Calculated properties

Formula; Case; Theory; Remark; Result
W_2 cluster on the bare buckled-dimer Ge(100) surface in its p(2×2) cell; lowest form found, including any reaction with the surface; rev-vdW-DF2; "the same calculation in r2SCAN+rVV10 missed its lab check; may include a change of the surface itself; an atom lies within the surface; it reacts with the surface, and a lower structure may well be missing"; "energy per atom to break the cluster up completely into isolated adatoms on the surface 0.32 eV; E_form per atom (vs. bulk metal) 2.31 eV; E_bind per atom, free-atom reference (positive = stable) 6.42 eV"
a 5-atom Ru cluster on bare TiC(100); lowest form found, unreacted with the surface; r2SCAN+rVV10; this method missed its lab check; "energy per atom to break the cluster up completely into isolated adatoms on the surface 0.90 eV; E_detach (one atom to an isolated adatom) 0.66 eV; E_form per atom (vs. bulk metal) 1.47 eV; E_bind per atom, free-atom reference (positive = stable) 5.20 eV"
Cu_3 on graphene; lowest form found, unreacted with the surface; r2SCAN+rVV10; this method missed its lab check; "energy per atom to break the cluster up completely into isolated adatoms on the surface 1.24 eV; E_detach (one atom to an isolated adatom) 1.64 eV; E_form per atom (vs. bulk metal) 2.28 eV; E_bind per atom, free-atom reference (positive = stable) 1.86 eV"
a 3-atom Ni cluster on Cu(111); lowest form found, unreacted with the surface; RPBE; the same calculation in r2SCAN+rVV10 missed its lab check; "energy per atom to break the cluster up completely into isolated adatoms on the surface 0.49 eV; E_detach (one atom to an isolated adatom) 0.96 eV; E_form per atom (vs. bulk metal) 1.06 eV; E_bind per atom, free-atom reference (positive = stable) 3.08 eV"
5-atom Al nanocluster on adsorbate-free beta-Si3N4(0001); lowest form found, unreacted with the surface; rev-vdW-DF2; "the same calculation in r2SCAN+rVV10 missed its lab check; a cluster changed between flat and heaped in this method; the surface is metastable, as it has a lower form"; "energy per atom to break the cluster up completely into isolated adatoms on the surface -0.27 eV; E_form per atom (vs. bulk metal) -0.87 eV; E_bind per atom, free-atom reference (positive = stable) 4.22 eV; energy required to break up into separate 3- and 2-atom clusters on the surface -0.40 eV"
Ir_n (n = 3) on O-precovered Mo(110) (½ ML O in threefold hollows, 2×1 periodicity); lowest form found, including any reaction with the surface; RPBE; "the same calculation in r2SCAN+rVV10 missed its lab check; may include a change of the surface itself; it reacts with the surface, and a lower structure may well be missing"; "energy per atom to break the cluster up completely into isolated adatoms on the surface 0.98 eV; E_form per atom (vs. bulk metal) 0.56 eV; E_bind per atom, free-atom reference (positive = stable) 5.97 eV"
Ti_2 cluster on the bare buckled-dimer Si(100) surface in its p(2×2) cell; lowest form found, unreacted with the surface; r2SCAN+rVV10; "this method missed its lab check; may include a change of the surface itself; an atom lies within the surface; rests on an intact structure that is metastable against reacting with the surface; the flat form isn't level"; "energy per atom to break the cluster up completely into isolated adatoms on the surface -0.41 eV; E_detach (one atom to an isolated adatom) -0.82 eV; E_form per atom (vs. bulk metal) 0.20 eV; E_bind per atom, free-atom reference (positive = stable) 4.68 eV"
Ru_6 cluster on the clean W-terminated WC(0001) surface; lowest form found, unreacted with the surface; DFT (PBEsol); the same calculation in r2SCAN+rVV10 missed its lab check; "energy per atom to break the cluster up completely into isolated adatoms on the surface 0.47 eV; E_detach (one atom to an isolated adatom) 1.08 eV; E_form per atom (vs. bulk metal) 0.27 eV; E_bind per atom, free-atom reference (positive = stable) 7.50 eV; energy required to break up into separate 3- and 3-atom clusters on the surface 1.50 eV"
a 4-atom Mo cluster on bare GaN(10-10); lowest form found, unreacted with the surface; HSE06+D3(BJ)//r2SCAN+rVV10; "the same calculation in r2SCAN+rVV10 missed its lab check; rests on an intact structure that is metastable against reacting with the surface"; "energy per atom to break the cluster up completely into isolated adatoms on the surface 1.22 eV; E_bind per atom, free-atom reference (positive = stable) 3.79 eV; energy required to break up into separate 2- and 2-atom clusters on the surface 1.10 eV"
Au cluster with 3 atoms on Pt(111); lowest form found, unreacted with the surface; RPBE; the same calculation in r2SCAN+rVV10 missed its lab check; "energy per atom to break the cluster up completely into isolated adatoms on the surface 0.06 eV; E_detach (one atom to an isolated adatom) 0.12 eV; E_form per atom (vs. bulk metal) 0.08 eV; E_bind per atom, free-atom reference (positive = stable) 2.37 eV"
a 3-atom W cluster on bare ZrN(100); lowest form found, unreacted with the surface; RPBE; the same calculation in r2SCAN+rVV10 missed its lab check; "energy per atom to break the cluster up completely into isolated adatoms on the surface 1.28 eV; E_detach (one atom to an isolated adatom) 1.79 eV; E_form per atom (vs. bulk metal) 2.85 eV; E_bind per atom, free-atom reference (positive = stable) 4.81 eV"
6-atom Ru cluster on bare distorted cubic TaN(100); lowest form found, unreacted with the surface; DFT (PBEsol); "the same calculation in r2SCAN+rVV10 missed its lab check; a larger cell may hold a lower, longer shape; rests on an intact structure that is metastable against reacting with the surface; a soft, vacancy-free slab, unlike the real crystal"; "energy per atom to break the cluster up completely into isolated adatoms on the surface 0.75 eV; E_detach (one atom to an isolated adatom) 0.94 eV"
Ag cluster with 2 atoms on Ta(110); lowest form found, unreacted with the surface; r2SCAN+rVV10; this method missed its lab check; "energy per atom to break the cluster up completely into isolated adatoms on the surface 0.00 eV; E_detach (one atom to an isolated adatom) 0.01 eV; E_form per atom (vs. bulk metal) -0.29 eV; E_bind per atom, free-atom reference (positive = stable) 3.46 eV"
a 3-atom Ag cluster on Co(0001); lowest form found, unreacted with the surface; r2SCAN+rVV10; this method missed its lab check; "energy per atom to break the cluster up completely into isolated adatoms on the surface 0.13 eV; E_detach (one atom to an isolated adatom) 0.26 eV; E_form per atom (vs. bulk metal) 0.21 eV; E_bind per atom, free-atom reference (positive = stable) 2.96 eV"
Mo cluster with 6 atoms on Ti(0001); lowest form found, unreacted with the surface; r2SCAN+rVV10; "this method missed its lab check; rests on an intact structure that is metastable against reacting with the surface; the slab's magnetism may be an artefact"; "energy per atom to break the cluster up completely into isolated adatoms on the surface 0.85 eV; E_detach (one atom to an isolated adatom) 1.18 eV; E_form per atom (vs. bulk metal) 1.08 eV; E_bind per atom, free-atom reference (positive = stable) 4.91 eV; energy required to break up into separate 4- and 2-atom clusters on the surface 1.20 eV; energy required to break up into separate 3- and 3-atom clusters on the surface 1.34 eV"
3-atom rhodium cluster supported on monolayer HfS2 in the 1T phase; lowest form found, including any reaction with the surface; DFT (PBEsol); "the same calculation in r2SCAN+rVV10 missed its lab check; it reacts with the surface, and a lower structure may well be missing"; "energy per atom to break the cluster up completely into isolated adatoms on the surface 0.61 eV; E_form per atom (vs. bulk metal) 0.61 eV; E_bind per atom, free-atom reference (positive = stable) 6.07 eV"
Ta_5 on monolayer h-BN; lowest form found, unreacted with the surface; DFT (PBEsol); the same calculation in r2SCAN+rVV10 missed its lab check; "energy per atom to break the cluster up completely into isolated adatoms on the surface 4.69 eV; E_detach (one atom to an isolated adatom) 6.06 eV; E_form per atom (vs. bulk metal) 3.28 eV; E_bind per atom, free-atom reference (positive = stable) 5.65 eV; energy required to break up into separate 3- and 2-atom clusters on the surface 5.74 eV"
a 2-atom Ta cluster on monolayer MoS2; lowest form found, unreacted with the surface; rev-vdW-DF2; "the same calculation in r2SCAN+rVV10 missed its lab check; a much lower form may have been missed; rests on an intact structure that is metastable against reacting with the surface"; "energy per atom to break the cluster up completely into isolated adatoms on the surface 0.85 eV; E_detach (one atom to an isolated adatom) 1.70 eV; E_form per atom (vs. bulk metal) 4.27 eV; E_bind per atom, free-atom reference (positive = stable) 3.98 eV"
Cu_2 supported on hydroxylated α-Al2O3 (0001) with 15.3 bridging OH/nm²; lowest form found, unreacted with the surface; rev-vdW-DF2; "the same calculation in r2SCAN+rVV10 missed its lab check; may include a change of the surface itself; a cluster changed between flat and heaped in this method"; "energy per atom to break the cluster up completely into isolated adatoms on the surface 0.93 eV; E_detach (one atom to an isolated adatom) 1.87 eV; E_form per atom (vs. bulk metal) 1.82 eV; E_bind per atom, free-atom reference (positive = stable) 1.78 eV"
cluster of 2 Ir atoms on pristine, unpassivated wurtzite ZnO(10-10); lowest form found, unreacted with the surface; HSE06+D3(BJ)//r2SCAN+rVV10; "the same calculation in r2SCAN+rVV10 missed its lab check; rests on an intact structure that is metastable against reacting with the surface"; "energy per atom to break the cluster up completely into isolated adatoms on the surface 1.16 eV; E_detach (one atom to an isolated adatom) 2.32 eV; E_bind per atom, free-atom reference (positive = stable) 3.66 eV"
clean TiN(100) surface with an adsorbed Sn_2 cluster; lowest form found, unreacted with the surface; DFT (PBEsol); the same calculation in r2SCAN+rVV10 missed its lab check; "energy per atom to break the cluster up completely into isolated adatoms on the surface 0.29 eV; E_detach (one atom to an isolated adatom) 0.58 eV"
Sb_6/m-HfO2(-111) (clean surface); lowest form found, unreacted with the surface; HSE06+D3(BJ)//r2SCAN+rVV10; "the same calculation in r2SCAN+rVV10 missed its lab check; a larger cell may hold a lower, longer shape"; "energy per atom to break the cluster up completely into isolated adatoms on the surface 1.35 eV; E_bind per atom, free-atom reference (positive = stable) 2.74 eV; energy required to break up into separate 4- and 2-atom clusters on the surface 1.25 eV"
clean RuO2(110) surface with an adsorbed W_2 cluster; lowest form found, including any reaction with the surface; RPBE; "the same calculation in r2SCAN+rVV10 missed its lab check; it reacts with the surface, and a lower structure may well be missing; the slab's magnetism may be an artefact"; "energy per atom to break the cluster up completely into isolated adatoms on the surface -0.43 eV; E_form per atom (vs. bulk metal) -0.55 eV; E_bind per atom, free-atom reference (positive = stable) 8.20 eV"
a 4-atom Co cluster on α-cristobalite SiO2(101) with 4.9 Si-CH3 per nm²; lowest form found, unreacted with the surface; rev-vdW-DF2; "the same calculation in r2SCAN+rVV10 missed its lab check; rests on an intact structure that is metastable against reacting with the surface"; "energy per atom to break the cluster up completely into isolated adatoms on the surface 2.05 eV; E_form per atom (vs. bulk metal) 2.78 eV; E_bind per atom, free-atom reference (positive = stable) 2.39 eV; energy required to break up into separate 2- and 2-atom clusters on the surface 2.77 eV"